DFT results

HfNi2P2 [P-3m1], on the lattice of TaNi2P2 by mBEEF -> density of states within about 0.2 eV of the Fermi level 0.668 states/eV per atom
Al2SiSe [I-42d] by PBEsol -> hole mass (harmonic mean over directions) 0.556 m_e, shear modulus (Hill average) 31.26 GPa, Young's modulus (Hill average) 80.50 GPa, elastic constant C11 89.53 GPa, elastic constant C12 51.51 GPa